## CaMnF4 (I4/mcm), In substituting for Ca, 1 in 4
PBE results
calculated widest gap near the Fermi level: 1.488 eV
calculated gap between filled and empty levels: 0.074 eV